Calculated properties

Within r2SCAN, vacancy-mediated silicon diffusion in hexagonal titanium in P6₃/mmc, hexagonal (on the Ti sublattice, in a pair with one Ti vacancy) is found to have a m_Si at the TS of 0.0 Bohr magnetons, a relaxation volume at the saddle point of -10.6 Å³ and a closest Si-Ti contact in the saddle-point configuration of 2.55 Å.